First-principles data

When a surface O atom (bonded to 3 Zn, and to Si of the adsorbate; 0.1 Å below the adsorbate-free surface's top heavy atom) beside reacted Si2H6 (split into H4Si2 (on O and Zn) and 2 × H (on Zn)) on clean wurtzite ZnO(10-10) (coverage 0.75 per nm²) is calculated with r2SCAN+rVV10 (remark: other products may be lower), the smallest bond length d(O–Zn) is 2.01 Å, the d<sub>max</sub>(O–Zn) is 2.15 Å and the oxygen–silicon bond distance to the adsorbate is 1.68 Å.